| crystal | space group | case | method | energy relative to the unstrained structure [meV atom⁻¹] | average of the two in-plane principal stresses (tension taken as positive) [GPa] |
|---|---|---|---|---|---|
| B2AsSb | #115 | -2% biaxial strain in the (001) plane | r²SCAN | 10.93 | -5.647 |